| Formula | System | Functional | Remark | Result |
|---|---|---|---|---|
| a free-standing (110) film of 8 cation layers cut from monoclinic (P21/c) Hf0.5Zr0.5O2 | Hf and Zr in alternate planes, with 1 × (O replaced by NH) on each face per 38 Å² cell | r2SCAN+rVV10 | not checked against measurements | surface energy (mean of both faces, relative to the crystal and free NH3 and H2O at 0 K) 2.30 J/m²; energy relative to the bulk monoclinic (P21/c) phase and free NH3 and H2O at 0 K 684.9 meV per cation; energy of the crystal that it was cut from relative to the bulk monoclinic (P21/c) phase 0.4 meV per cation; energy change from the bare film (per O replaced by NH, taking up NH3 and giving off H2O, negative if favorable) 1.174 eV |
| free-standing (201) slab of antipolar orthorhombic (Pbca) HfO2 with 5 cation layers | indexed on a 10.0 × 5.2 × 5.0 Å cell, bare | r2SCAN on r2SCAN+rVV10 geometries | not checked against measurements; it may have no barrier to the lower form; only metastable | surface energy (mean of both faces) 1.73 J/m²; energy relative to the bulk monoclinic (P21/c) phase 843.4 meV per cation; magnitude of the difference between its faces' vacuum levels 0.33 eV |
| substrate-free ZrO2 film 12 cation layers thick, cut parallel to the (100) plane of the monoclinic P21/c crystal | bare | PBEsol on r2SCAN+rVV10 geometries | not checked against measurements | surface energy (mean of both faces) 1.60 J/m²; energy relative to the bulk monoclinic (P21/c) phase 229.9 meV per cation; magnitude of the difference between its faces' vacuum levels 0.02 eV |